Computed values

crystal	method	specific surface energy [J/m²]	potential at the clearing threshold [eV]	margin to a phase boundary [eV]	ΔE_seg [eV]
B in the Si(001) surface at a strain of −2% and I chemical potential Δμ = −0.32 eV	r2SCAN	0.711	-1.05	0.61	0.200